Relaxed structures from a DFT study of Ta(CH3)2(NH)Cl adsorbed on N-terminated ε-TaN(10-11)

They can include metastable forms and reference structures, such as a clean host or a free molecule. Learned potentials proposed many of the starting structures, and made any amorphous part.

A slab (C2ClH7N49Ta49), relaxed in rev-vdW-DF2 with the first 56 atoms held:
108
Lattice="10.7408 0 0 0 10.4199 0 0 0 27.5" pbc="T T F"
N 3.712 1.023 6
N 9.083 3.628 6
N 3.712 6.233 6
N 9.083 8.838 6
Ta 5.541 0 6.553
Ta 0.17 2.605 6.553
Ta 5.541 5.21 6.553
Ta 0.17 7.815 6.553
Ta 2.224 0 6.961
N 7.594 0.559 6.961
Ta 7.594 2.605 6.961
N 2.224 3.164 6.961
Ta 2.224 5.21 6.961
N 7.594 5.769 6.961
Ta 7.594 7.815 6.961
N 2.224 8.374 6.961
Ta 9.648 0 7.369
Ta 4.277 2.605 7.369
Ta 9.648 5.21 7.369
Ta 4.277 7.815 7.369
N 0.735 1.023 7.922
N 6.106 3.628 7.922
N 0.735 6.233 7.922
N 6.106 8.838 7.922
N 5.292 1.023 8.447
N 10.662 3.628 8.447
N 5.292 6.233 8.447
N 10.662 8.838 8.447
Ta 7.12 0 9
Ta 1.75 2.605 9
Ta 7.12 5.21 9
Ta 1.75 7.815 9
Ta 3.803 0 9.408
N 9.174 0.559 9.408
Ta 9.174 2.605 9.408
N 3.803 3.164 9.408
Ta 3.803 5.21 9.408
N 9.174 5.769 9.408
Ta 9.174 7.815 9.408
N 3.803 8.374 9.408
Ta 0.486 0 9.816
Ta 5.857 2.605 9.816
Ta 0.486 5.21 9.816
Ta 5.857 7.815 9.816
N 2.315 1.023 10.369
N 7.685 3.628 10.369
N 2.315 6.233 10.369
N 7.685 8.838 10.369
N 6.872 1.023 10.894
N 1.501 3.628 10.894
N 6.872 6.233 10.894
N 1.501 8.838 10.894
Ta 8.7 0 11.447
Ta 3.33 2.605 11.447
Ta 8.7 5.21 11.447
Ta 3.33 7.815 11.447
N 5.375 3.157 11.844
N 0.011 5.774 11.846
Ta 5.399 10.394 11.849
N 0.016 0.554 11.852
Ta 0.033 2.59 11.858
Ta 5.377 5.201 11.855
Ta 0.023 7.81 11.86
N 5.391 8.354 11.861
Ta 2.076 0.007 12.263
Ta 7.427 2.598 12.257
Ta 2.068 5.196 12.288
Ta 7.452 7.822 12.276
N 3.918 1.012 12.782
N 9.264 3.616 12.782
N 3.881 6.231 12.814
N 9.277 8.835 12.81
N 8.42 1.006 13.328
N 3.068 8.824 13.312
N 3.042 3.588 13.365
N 8.39 6.21 13.368
Ta 10.358 0.021 13.924
Ta 4.978 2.591 13.922
Ta 10.261 5.212 13.882
Ta 5 7.799 13.934
Ta 6.83 5.168 14.242
Ta 6.876 0 14.273
N 1.678 0.517 14.336
N 6.992 3.149 14.329
Ta 1.524 7.879 14.265
N 7.024 8.41 14.328
Ta 1.59 2.562 14.387
N 1.565 5.831 14.355
Ta 3.722 0.025 14.596
Ta 9.07 2.618 14.571
Ta 3.657 5.195 14.726
Ta 9.11 7.844 14.663
N 5.402 6.173 15.134
N 0.044 8.851 15.128
N 5.375 0.968 15.164
N 10.702 3.611 15.237
N 10.057 6.23 15.798
Ta 1.01 4.929 16.267
H 9.315 5.877 16.427
Cl 1.85 2.514 16.964
H 4.142 4.707 16.956
C 3.252 5.381 16.966
H 3.578 6.392 17.25
H 2.682 4.981 17.827
C 0.392 5.257 18.362
H 10.06 5.004 18.461
H 0.478 6.331 18.609
H 0.925 4.684 19.138

A slab (C2ClH7N49Ta49), relaxed in rev-vdW-DF2 with the first 56 atoms held:
108
Lattice="10.7408 0 0 0 10.4199 0 0 0 27.5" pbc="T T F"
N 3.712 1.023 6
N 9.083 3.628 6
N 3.712 6.233 6
N 9.083 8.838 6
Ta 5.541 0 6.553
Ta 0.17 2.605 6.553
Ta 5.541 5.21 6.553
Ta 0.17 7.815 6.553
Ta 2.224 0 6.961
N 7.594 0.559 6.961
Ta 7.594 2.605 6.961
N 2.224 3.164 6.961
Ta 2.224 5.21 6.961
N 7.594 5.769 6.961
Ta 7.594 7.815 6.961
N 2.224 8.374 6.961
Ta 9.648 0 7.369
Ta 4.277 2.605 7.369
Ta 9.648 5.21 7.369
Ta 4.277 7.815 7.369
N 0.735 1.023 7.922
N 6.106 3.628 7.922
N 0.735 6.233 7.922
N 6.106 8.838 7.922
N 5.292 1.023 8.447
N 10.662 3.628 8.447
N 5.292 6.233 8.447
N 10.662 8.838 8.447
Ta 7.12 0 9
Ta 1.75 2.605 9
Ta 7.12 5.21 9
Ta 1.75 7.815 9
Ta 3.803 0 9.408
N 9.174 0.559 9.408
Ta 9.174 2.605 9.408
N 3.803 3.164 9.408
Ta 3.803 5.21 9.408
N 9.174 5.769 9.408
Ta 9.174 7.815 9.408
N 3.803 8.374 9.408
Ta 0.486 0 9.816
Ta 5.857 2.605 9.816
Ta 0.486 5.21 9.816
Ta 5.857 7.815 9.816
N 2.315 1.023 10.369
N 7.685 3.628 10.369
N 2.315 6.233 10.369
N 7.685 8.838 10.369
N 6.872 1.023 10.894
N 1.501 3.628 10.894
N 6.872 6.233 10.894
N 1.501 8.838 10.894
Ta 8.7 0 11.447
Ta 3.33 2.605 11.447
Ta 8.7 5.21 11.447
Ta 3.33 7.815 11.447
N 5.391 3.174 11.816
Ta 0.015 7.809 11.846
N 0.011 0.562 11.857
Ta 0.022 2.6 11.851
Ta 5.38 5.209 11.861
N 0.014 5.767 11.859
N 5.382 8.364 11.867
Ta 5.391 10.407 11.865
Ta 2.067 0.001 12.271
Ta 7.45 2.594 12.254
Ta 2.075 5.22 12.277
Ta 7.432 7.813 12.267
N 3.901 1.022 12.795
N 9.286 3.627 12.795
N 3.885 6.238 12.821
N 9.267 8.839 12.791
N 8.398 0.982 13.349
N 3.062 3.592 13.307
N 8.406 6.211 13.341
N 3.05 8.815 13.362
Ta 10.335 0.037 13.928
Ta 4.994 2.603 13.857
Ta 10.355 5.231 13.949
Ta 4.983 7.787 13.944
Ta 6.822 0.016 14.298
N 1.605 0.601 14.295
N 7.019 3.185 14.274
Ta 6.856 5.193 14.263
N 1.603 5.841 14.283
Ta 1.469 7.829 14.251
N 6.991 8.417 14.318
Ta 1.574 2.623 14.397
Ta 9.112 2.644 14.605
Ta 9.085 7.861 14.594
Ta 3.664 0.037 14.66
Ta 3.706 5.055 14.685
N 10.711 3.61 15.182
N 5.358 6.131 15.161
N 10.723 8.807 15.157
N 5.36 1.079 15.253
N 2.701 3.797 16.032
H 3.202 9.594 16.546
Ta 4.049 2.325 16.597
H 6.818 2.88 16.708
H 2.024 4.146 16.724
C 3.211 0.232 16.974
H 2.192 0.376 17.357
C 5.969 2.945 17.405
H 3.893 0.078 17.832
H 5.913 3.959 17.836
H 6.152 2.249 18.248
Cl 3.166 2.763 18.769

A slab (C2ClH7N49Ta49), relaxed in rev-vdW-DF2 with the first 56 atoms held:
108
Lattice="10.7408 0 0 0 10.4199 0 0 0 27.5" pbc="T T F"
N 3.712 1.023 6
N 9.083 3.628 6
N 3.712 6.233 6
N 9.083 8.838 6
Ta 5.541 0 6.553
Ta 0.17 2.605 6.553
Ta 5.541 5.21 6.553
Ta 0.17 7.815 6.553
Ta 2.224 0 6.961
N 7.594 0.559 6.961
Ta 7.594 2.605 6.961
N 2.224 3.164 6.961
Ta 2.224 5.21 6.961
N 7.594 5.769 6.961
Ta 7.594 7.815 6.961
N 2.224 8.374 6.961
Ta 9.648 0 7.369
Ta 4.277 2.605 7.369
Ta 9.648 5.21 7.369
Ta 4.277 7.815 7.369
N 0.735 1.023 7.922
N 6.106 3.628 7.922
N 0.735 6.233 7.922
N 6.106 8.838 7.922
N 5.292 1.023 8.447
N 10.662 3.628 8.447
N 5.292 6.233 8.447
N 10.662 8.838 8.447
Ta 7.12 0 9
Ta 1.75 2.605 9
Ta 7.12 5.21 9
Ta 1.75 7.815 9
Ta 3.803 0 9.408
N 9.174 0.559 9.408
Ta 9.174 2.605 9.408
N 3.803 3.164 9.408
Ta 3.803 5.21 9.408
N 9.174 5.769 9.408
Ta 9.174 7.815 9.408
N 3.803 8.374 9.408
Ta 0.486 0 9.816
Ta 5.857 2.605 9.816
Ta 0.486 5.21 9.816
Ta 5.857 7.815 9.816
N 2.315 1.023 10.369
N 7.685 3.628 10.369
N 2.315 6.233 10.369
N 7.685 8.838 10.369
N 6.872 1.023 10.894
N 1.501 3.628 10.894
N 6.872 6.233 10.894
N 1.501 8.838 10.894
Ta 8.7 0 11.447
Ta 3.33 2.605 11.447
Ta 8.7 5.21 11.447
Ta 3.33 7.815 11.447
N 0.02 0.569 11.816
Ta 5.385 5.205 11.847
Ta 0.009 2.606 11.862
N 5.384 3.163 11.86
N 0.011 5.757 11.867
Ta 0.022 7.799 11.863
N 5.382 8.377 11.858
Ta 5.393 10.415 11.851
Ta 7.443 2.617 12.278
Ta 2.061 5.205 12.267
Ta 7.439 7.816 12.271
Ta 2.081 10.409 12.252
N 3.917 1.021 12.796
N 9.255 3.633 12.821
N 3.896 6.233 12.792
N 9.275 8.835 12.794
N 8.431 0.987 13.306
N 3.032 3.603 13.343
N 3.032 8.8 13.347
N 8.42 6.214 13.363
Ta 10.366 10.418 13.848
Ta 4.984 2.627 13.95
Ta 10.349 5.181 13.945
Ta 4.964 7.851 13.929
N 1.65 0.579 14.272
Ta 1.484 2.586 14.273
N 6.972 3.238 14.287
Ta 6.843 5.226 14.254
N 1.619 5.801 14.318
Ta 1.465 7.82 14.289
N 6.975 8.42 14.293
Ta 6.942 0.019 14.397
Ta 3.733 0.043 14.609
Ta 3.715 5.255 14.595
Ta 9.074 2.45 14.681
Ta 9.034 7.868 14.664
N 5.337 1.006 15.186
N 10.722 3.529 15.16
N 5.353 6.204 15.159
N 0.008 8.873 15.234
N 8.06 1.186 16.047
H 8.455 7.125 16.554
Ta 9.48 10.208 16.573
H 7.369 1.552 16.715
C 8.533 8.185 16.98
H 7.518 8.376 17.354
Cl 0.786 0.491 17.496
H 9.2 7.99 17.843
H 7.491 0.032 18.602
C 8.582 0.193 18.562
H 8.783 1.245 18.828
H 9.047 9.986 19.342

A slab (C2ClH7N49Ta49), relaxed in rev-vdW-DF2 with the first 56 atoms held:
108
Lattice="10.7408 0 0 0 10.4199 0 0 0 27.5" pbc="T T F"
N 3.712 1.023 6
N 9.083 3.628 6
N 3.712 6.233 6
N 9.083 8.838 6
Ta 5.541 0 6.553
Ta 0.17 2.605 6.553
Ta 5.541 5.21 6.553
Ta 0.17 7.815 6.553
Ta 2.224 0 6.961
N 7.594 0.559 6.961
Ta 7.594 2.605 6.961
N 2.224 3.164 6.961
Ta 2.224 5.21 6.961
N 7.594 5.769 6.961
Ta 7.594 7.815 6.961
N 2.224 8.374 6.961
Ta 9.648 0 7.369
Ta 4.277 2.605 7.369
Ta 9.648 5.21 7.369
Ta 4.277 7.815 7.369
N 0.735 1.023 7.922
N 6.106 3.628 7.922
N 0.735 6.233 7.922
N 6.106 8.838 7.922
N 5.292 1.023 8.447
N 10.662 3.628 8.447
N 5.292 6.233 8.447
N 10.662 8.838 8.447
Ta 7.12 0 9
Ta 1.75 2.605 9
Ta 7.12 5.21 9
Ta 1.75 7.815 9
Ta 3.803 0 9.408
N 9.174 0.559 9.408
Ta 9.174 2.605 9.408
N 3.803 3.164 9.408
Ta 3.803 5.21 9.408
N 9.174 5.769 9.408
Ta 9.174 7.815 9.408
N 3.803 8.374 9.408
Ta 0.486 0 9.816
Ta 5.857 2.605 9.816
Ta 0.486 5.21 9.816
Ta 5.857 7.815 9.816
N 2.315 1.023 10.369
N 7.685 3.628 10.369
N 2.315 6.233 10.369
N 7.685 8.838 10.369
N 6.872 1.023 10.894
N 1.501 3.628 10.894
N 6.872 6.233 10.894
N 1.501 8.838 10.894
Ta 8.7 0 11.447
Ta 3.33 2.605 11.447
Ta 8.7 5.21 11.447
Ta 3.33 7.815 11.447
N 0.019 5.776 11.821
Ta 5.386 10.415 11.847
N 0.012 0.551 11.865
Ta 0.02 2.593 11.864
N 5.382 3.167 11.857
Ta 5.393 5.206 11.851
Ta 0.01 7.814 11.86
N 5.385 8.373 11.86
Ta 2.062 -0.001 12.267
Ta 7.438 2.605 12.267
Ta 2.079 5.198 12.254
Ta 7.445 7.827 12.278
N 3.896 1.024 12.791
N 9.27 3.625 12.8
N 3.916 6.232 12.795
N 9.258 8.843 12.818
N 3.029 3.588 13.348
N 8.431 6.199 13.308
N 3.035 8.816 13.34
N 8.42 0.998 13.363
Ta 4.966 2.642 13.927
Ta 10.359 5.214 13.86
Ta 4.984 7.839 13.949
Ta 10.357 10.392 13.94
Ta 6.838 0.017 14.255
N 1.621 0.603 14.319
Ta 1.451 2.623 14.296
N 6.974 3.208 14.276
N 1.648 5.788 14.273
Ta 1.487 7.798 14.262
N 6.972 8.45 14.285
Ta 6.942 5.225 14.393
Ta 3.715 0.045 14.594
Ta 3.742 5.249 14.602
Ta 9.032 2.632 14.66
Ta 9.078 7.667 14.683
N 5.348 0.996 15.158
N 5.345 6.214 15.183
N 10.731 8.742 15.158
N 10.729 3.676 15.254
N 8.073 6.442 16.074
Ta 9.438 5.021 16.61
H 1.435 5.691 16.696
H 7.355 6.798 16.719
Cl 8.493 2.77 17.092
C 0.574 5.768 17.377
H 0.498 6.798 17.761
H 0.759 5.106 18.249
C 8.656 5.431 18.631
H 7.57 5.249 18.701
H 8.847 6.48 18.913
H 9.145 4.786 19.381

A slab (C2ClH7N49Ta49), relaxed in rev-vdW-DF2 with the first 56 atoms held:
108
Lattice="10.7408 0 0 0 10.4199 0 0 0 27.5" pbc="T T F"
N 3.712 1.023 6
N 9.083 3.628 6
N 3.712 6.233 6
N 9.083 8.838 6
Ta 5.541 0 6.553
Ta 0.17 2.605 6.553
Ta 5.541 5.21 6.553
Ta 0.17 7.815 6.553
Ta 2.224 0 6.961
N 7.594 0.559 6.961
Ta 7.594 2.605 6.961
N 2.224 3.164 6.961
Ta 2.224 5.21 6.961
N 7.594 5.769 6.961
Ta 7.594 7.815 6.961
N 2.224 8.374 6.961
Ta 9.648 0 7.369
Ta 4.277 2.605 7.369
Ta 9.648 5.21 7.369
Ta 4.277 7.815 7.369
N 0.735 1.023 7.922
N 6.106 3.628 7.922
N 0.735 6.233 7.922
N 6.106 8.838 7.922
N 5.292 1.023 8.447
N 10.662 3.628 8.447
N 5.292 6.233 8.447
N 10.662 8.838 8.447
Ta 7.12 0 9
Ta 1.75 2.605 9
Ta 7.12 5.21 9
Ta 1.75 7.815 9
Ta 3.803 0 9.408
N 9.174 0.559 9.408
Ta 9.174 2.605 9.408
N 3.803 3.164 9.408
Ta 3.803 5.21 9.408
N 9.174 5.769 9.408
Ta 9.174 7.815 9.408
N 3.803 8.374 9.408
Ta 0.486 0 9.816
Ta 5.857 2.605 9.816
Ta 0.486 5.21 9.816
Ta 5.857 7.815 9.816
N 2.315 1.023 10.369
N 7.685 3.628 10.369
N 2.315 6.233 10.369
N 7.685 8.838 10.369
N 6.872 1.023 10.894
N 1.501 3.628 10.894
N 6.872 6.233 10.894
N 1.501 8.838 10.894
Ta 8.7 0 11.447
Ta 3.33 2.605 11.447
Ta 8.7 5.21 11.447
Ta 3.33 7.815 11.447
N 5.381 3.153 11.842
N 0.025 5.781 11.828
Ta 5.389 10.402 11.841
N 0.014 0.558 11.86
Ta 0.031 2.597 11.868
Ta 5.396 5.2 11.861
Ta 0.012 7.819 11.863
N 5.388 8.366 11.863
Ta 7.434 2.602 12.264
Ta 2.081 5.207 12.262
Ta 7.441 7.82 12.275
Ta 2.06 10.411 12.27
N 3.898 1.006 12.783
N 9.268 3.627 12.786
N 3.907 6.241 12.782
N 9.256 8.85 12.811
N 8.416 1.012 13.339
N 3.065 3.576 13.326
N 3.015 8.797 13.343
N 8.428 6.208 13.359
Ta 10.341 0.009 13.935
Ta 4.985 2.591 13.904
Ta 10.324 5.249 13.851
Ta 4.971 7.811 13.943
Ta 6.86 0.005 14.262
N 1.631 0.583 14.331
N 7.007 3.172 14.338
Ta 6.86 5.188 14.309
N 1.643 5.768 14.286
N 6.96 8.434 14.268
Ta 1.567 2.582 14.371
Ta 1.495 7.81 14.36
Ta 3.718 0.021 14.587
Ta 9.083 2.657 14.576
Ta 3.735 5.154 14.646
Ta 9.077 7.8 14.681
N 5.365 0.983 15.155
N 5.331 6.171 15.168
N 10.702 8.827 15.164
N 10.697 3.678 15.293
N 2.689 3.94 16.088
Ta 1.04 5.034 16.324
Cl 8.101 6.667 16.595
H 2.092 8.03 16.614
H 3.119 3.387 16.834
C 1.563 7.126 16.988
H 0.702 7.498 17.566
H 2.316 6.707 17.694
C 0.224 4.653 18.304
H 9.926 5.03 18.36
H 0.169 3.561 18.475
H 0.779 5.098 19.146
